Simulation summary

Task: estimate the r²SCAN ΔSCF on r²SCAN+rVV10 geometries result for an N atom (in C12H33HfN4, which has no bond to the surface; bonded to 2 C and Hf; one of 3 alike) of reacted Hf(NEtMe)4 (turned into C12H33HfN4 (with H from the slab, with no bond to the surface)) on H-covered Ru(0001) (θ = 1 ML, fcc sites) (coverage 0.63 per nm²) (remark: not checked against measurements; other products may be lower; the hole is probably overscreened in this small cell).
Answer: core-level N 1s binding-energy shift (relative to N bonded to 2 C and Hf in gaseous Hf(NEtMe)4, after adding the adsorbate-free surface's work function) 1.16 eV and final-state (screening) part of the N 1s shift (relative to N bonded to 2 C and Hf in gaseous Hf(NEtMe)4, after adding the adsorbate-free surface's work function) -1.07 eV

Task: estimate the PBEsol ΔSCF on r²SCAN+rVV10 geometries result for an N atom (in C4H12NO3Si; bonded to 2 C and Si; accepting an H bond from O) of the adsorbed product of the step O-SiMe2(NMe2)* + O3 → O-SiMe(NMe2)(OOOMe)* (earlier: SiMe2(NMe2)2 binds at O-H and loses NMe2 as HNMe2) on α-cristobalite SiO2(101) slab with single (Q3) silanols at a coverage of 4.9 nm⁻² (coverage 0.61 per nm²) (remark: not checked against measurements; the product may have lower forms).
Answer: N 1s binding energy shift relative to N bonded to 2 C and one Si in gas-phase SiMe2(NMe2)2 0.84 eV

Task: estimate the HSE06 ΔSCF result for an N atom (bonded to 2 Si at 1.62 to 1.65 Å with an angle of 135°; 3.4 Å from the defect's centre; 2.6 Å into the amorphous Si3N4 from the interface) at a Si dangling bond (backed by two N and one O) with As in place of the Si (charge -1; spin moment 1 μB; 0.1 Å into the amorphous Si3N4 from the interface) in a stack of SiO2 with an underlying Si3N4 layer (remark: atoms' shifts narrowly missed their lab check; one small model of the interface; the mean of any spin-split line).
Answer: N 1s core-level shift relative to the same atom in the defect-free structure -2.52 eV

Task: estimate the r²SCAN ΔSCF result for an N atom (bonded to 6 Ti at 2.06 to 2.13 Å; 3.0 Å from the defect's centre; 1.2 Å into the electrode from the electrode's outer plane that the polarization points towards) at O on N's site (1.2 Å into the electrode from the electrode's outer plane that the polarization points towards) in a stack of orthorhombic Hf0.5Zr0.5O2 between TiN(111) electrodes (remark: atoms' shifts narrowly missed their lab check; one small model of the interface; the stack's own moments are left out).
Answer: N 1s core-level shift relative to the same atom in the defect-free structure 0.14 eV

Task: estimate the r²SCAN ΔSCF result for the As-Be pair (As_N–Be_Ga) in wurtzite GaN (charge +1, atom: N with 1 Be at 1.74 Å, 2 Ga at 2.02 Å and 1 As at 2.22 Å, 1.7 Å from the defect) (remark: such values missed their lab check).
Answer: N 1s BE shift vs. pristine crystal 0.90 eV, N 1s initial-state CLS vs. defect-free bulk 1.45 eV and final-state contribution to the N 1s core-level shift relative to the perfect crystal -0.55 eV

Q: What does HSE06 ΔSCF on r²SCAN+rVV10 geometries give for an N atom (in C8H19N2Si; bonded to C and Si, and to Si of the surface; N-C 1.49 Å, N-Si 1.75 Å, N-surface Si 1.71 Å) of reacted SiH2(NHtBu)2 (split into C8H19N2Si (on N and Si), H (on Si) and 2 × H (on N)) on bare β-Si3N4(0001) (coverage 0.67 per nm²) (remark: not checked against measurements; the surface is metastable, as it has a lower form; other products may be lower)?
A: The core-level N 1s binding-energy shift (relative to N bonded to H, C and Si in gaseous SiH2(NHtBu)2) is -0.51 eV.

Task: estimate the r²SCAN ΔSCF on r²SCAN+rVV10 geometries result for an N atom (in C6H19N3OTa; bonded to 2 C and Ta, and to Hf of the surface) of the adsorbed product of the step O-Ta(NMe2)4* + H2O → O-Ta(NMe2)3(OH)* + HNMe2 (earlier: Ta(NMe2)5 binds at O-H and loses NMe2 as HNMe2) on hydroxylated monoclinic HfO2(-111), with 2.3 terminal OH and 2.3 bridging OH per nm² (coverage 0.76 per nm²) (remark: not checked against measurements; the product may have lower forms).
Answer: N 1s binding energy shift with respect to N bonded to 2 C and Ta in gaseous pentakis(dimethylamido)tantalum, average of 5 such atoms 0.35 eV, ΔEIS(N 1s) relative to N bonded to 2 C and Ta in gaseous Ta(NMe2)5, averaged over 5 such atoms 1.27 eV and ΔEFS, final-state part of the N 1s CLS referenced to N bound to 2 C and Ta in gaseous Ta(N(CH3)2)5, mean of 5 such atoms -0.92 eV

Task: estimate the HSE06 ΔSCF result for an N atom (bonded to 2 Al at 1.90 to 1.96 Å and 2 Ga at 1.92 to 1.95 Å; 2.3 Å from the defect's centre; 5.9 Å into the Al0.25Ga0.75N from the interface at the N face (000-1) of Al0.25Ga0.75N) at interstitial H (charge -1; 4.6 Å into the Al0.25Ga0.75N from the interface at the N face (000-1) of Al0.25Ga0.75N) in a stack of Si3N4/Al0.25Ga0.75N system (polar Al0.25Ga0.75N orientations) (remark: atoms' shifts narrowly missed their lab check; one small model of the interface).
Answer: N 1s core-level shift relative to the same atom in the defect-free structure -0.57 eV

Q: What does PBEsol ΔSCF on r²SCAN+rVV10 geometries give for an N atom (in C2H6N; bonded to 2 C, and to Ir of the surface) of the adsorbed product of the step Ti(NMe2)3* → Ti(NMe2)2* + NMe2* (earlier: Ti(NMe2)4 dissociates at its bond to NMe2) on adsorbate-free Ir(111) (coverage 0.98 per nm²) (remark: not checked against measurements; the product may have lower forms)?
A: The N 1s BE shift vs. N bonded to 2 C and Ti in Ti(NMe2)4(g) (adsorbate-free surface WF added) is 0.28 eV.

Q: What does r²SCAN ΔSCF give for the Mg-vacancy pair (Mg_B–V_N) in h-BN (at the measured lattice, charge 0, atom: N with 2 B at 1.37 to 1.40 Å and 1 Mg at 1.90 Å, 1.9 Å from the defect) (remark: such values missed their lab check)?
A: The N 1s BE shift vs. pristine crystal is -2.39 eV, the N 1s initial-state CLS vs. defect-free bulk is -2.30 eV and the final-state contribution to the N 1s core-level shift relative to the perfect crystal is -0.09 eV.

Task: estimate the PBEsol ΔSCF on r²SCAN+rVV10 geometries result for an N atom (in C4H10N; bonded to 2 C, and to Si of the surface) of reacted Ta(NtBu)(NEt2)3 (split into C12H29N3Ta (on Si) and C4H10N (on Si)) on bare Si(100) p(2×2) surface with tilted dimers (coverage 0.42 per nm²) (remark: not checked against measurements; other products may be lower).
Answer: N 1s binding energy shift with respect to N bonded to 2 C and Ta in gas-phase TBTDET -0.16 eV

Task: estimate the r²SCAN ΔSCF on HSE06 geometries result for an N atom (bonded to 1 H at 1.00 Å and 3 Ga at 1.96 Å; bonded to the added H; 1.4 Å into the GaN from the interface at the Ga face (0001) of GaN) at interstitial H (charge +1; 2.4 Å into the GaN from the interface at the Ga face (0001) of GaN) in a stack of pseudomorphic Al0.25Ga0.75N on GaN(0001) (remark: atoms' shifts narrowly missed their lab check; one small model of the interface; the alloy is an ordered stand-in).
Answer: N 1s XPS peak shift towards higher binding energy from the mean peak position inside defect-free GaN 1.31 eV

Task: estimate the RPBE ΔSCF on r²SCAN+rVV10 geometries result for an N atom (in C2H6N; bonded to 2 C, and to 2 Cu of the surface) of reacted Sn(NMe2)4 (split into C6H18N3Sn (on Cu) and C2H6N (on Cu)) on adsorbate-free Cu(100) (coverage 0.99 per nm²) (remark: not checked against measurements; other products may be lower).
Answer: work-function-corrected N 1s binding energy shift (adsorbate-free surface Φ added) from N bonded to 2 C and Sn in tetrakis(dimethylamido)tin(IV) vapour -1.21 eV

Task: estimate the r²SCAN ΔSCF on r²SCAN+rVV10 geometries result for an N atom (in NH2; bonded to 2 H, and to 2 Pd of the surface) of the adsorbed product of the step NH3 → NH2* + H* (NH3 dissociates at a bond to H) on adsorbate-free Pd(111) (coverage 0.95 per nm²) (remark: not checked against measurements; the product may have lower forms).
Answer: work-function-corrected N 1s binding energy shift vs. N with 3 bonded H neighbours in NH3 vapour (Φ of the adsorbate-free surface added) -2.51 eV, N 1s binding-energy shift excluding final-state relaxation, with the pre-adsorption surface work function added (reference: N bonded to 3 H in gas-phase NH3) 2.57 eV and final-state (FS) term of the N 1s CLS (ref. N bound to 3 H in NH3 gas, adsorbate-free surface WF added) -5.08 eV

Task: estimate the HSE06 ΔSCF on r²SCAN+rVV10 geometries result for an N atom (in C2H6N; bonded to 2 C, and to Si of the surface) of reacted HfCp(NMe2)3 (split into C9H17HfN2 (on Ge) and C2H6N (on Si)) on pristine Si0.5Ge0.5(100) with buckled dimers in a p(2×2) arrangement (coverage 0.82 per nm²) (remark: not checked against measurements; one random arrangement of the alloy; other products may be lower).
Answer: N 1s CLS referenced to N bonded to 2 C and Hf in free CpHf(NMe2)3, average of 3 like atoms 0.13 eV

Q: What does PBEsol ΔSCF on r²SCAN+rVV10 geometries give for an N atom (in C7H13N2Ti; bonded to 2 C and Ti; accepting an H bond from N) of the adsorbed product of the step N-Ti(C5H5)(NMe2)2* + NH3 → N-Ti(C5H5)(NH2)(NMe2)* + HNMe2 (earlier: TiCp(NMe2)3 binds at N-H and loses NMe2 as HNMe2) on TiN(111), with a full layer of NH in the places of the next N (coverage 1.08 per nm²) (remark: not checked against measurements; an idealized termination; the product may have lower forms; the hole is probably overscreened in this small cell)?
A: The core-level N 1s binding-energy shift (relative to N bonded to 2 C and Ti in gaseous TiCp(NMe2)3, after adding the adsorbate-free surface's work function) is -1.88 eV.